{"compound": "InP", "system": "N substituting for P next to Mg substituting for In (NP–MgIn), net charge -1 e", "method": "r2SCAN", "remark": "such values missed their lab check, which had only other elements; one k-point can split like atoms by about 0.3 eV", "mean initial-state In 3d binding energy shift of 3 atoms at 2.8 Å from the defect centre, relative to the pristine crystal [eV]": -0.03, "mean initial-state P 2p binding energy shift of 3 atoms at 3.2 Å from the defect centre, relative to the pristine crystal [eV]": -0.65, "mean initial-state P 2p binding energy shift of 6 atoms at 4.2 Å from the defect centre, relative to the pristine crystal [eV]": -0.23, "mean initial-state In 3d binding energy shift of 5 atoms at 4.4 Å from the defect centre, relative to the pristine crystal [eV]": -0.33, "mean initial-state P 2p binding energy shift of 2 atoms at 5.0 Å from the defect centre, relative to the pristine crystal [eV]": -0.18}